Diffusion of interstitial O in 4H-CSi (P63mc, No. 186) (path: the lowest for long-range travel within one plane, charge -2) was studied in DFT-r2SCAN (remark: unreliable, as a carrier is only weakly bound; not checked against measurements), where its rate of change of the diffusion barrier with equibiaxial tensile strain in the (001) plane equals -67 meV/%, its smallest signed change in migration barrier per unit tensile strain over all orientations, uniaxial stress along [100] equals -113 meV/% and its (∂E_m/∂ε)_max over orientations, uniaxial stress along [100], tension positive equals 48 meV/%.
Within DFT-HSE06, diffusion of interstitial Ta in ordered Hf0.5Zr0.5O2 (Pc, No. 7) (an ordered alloy, path: the lowest for long-range travel along one line, charge +2) (remark: a rival form or path lies close; the supercell may bias an open shell's anisotropy; not checked against measurements) is found to have a rate of change of the diffusion barrier with equibiaxial tensile strain in the (001) plane of -73 meV/% and a slope of the hopping barrier versus tensile strain for uniaxial loading along [100] of -102 meV/%.
Within DFT-r2SCAN, diffusion of interstitial Mn in 2H-AlN (path: the lowest for long-range travel within one plane, charge +2) (remark: the supercell may bias an open shell's anisotropy; not checked against measurements) is found to have a rate of change of the diffusion barrier with equibiaxial tensile strain in the (001) plane of 83 meV/%, a smallest signed change in migration barrier per unit tensile strain over all orientations, uniaxial stress along [100] of 28 meV/% and a (∂E_m/∂ε)_max over orientations, uniaxial stress along [100], tension positive of 32 meV/%.
Within DFT-PBEsol, diffusion of interstitial Ag in o-HfO2 (Pca21, No. 29) (path: the lowest for long-range travel along one line, charge 0) (remark: a rival form or path lies close; the supercell may bias an open shell's anisotropy; not checked against measurements) is found to have a rate of change of the diffusion barrier with equibiaxial tensile strain in the (001) plane of -158 meV/% and a slope of the hopping barrier versus tensile strain for uniaxial loading along [100] of -41 meV/%.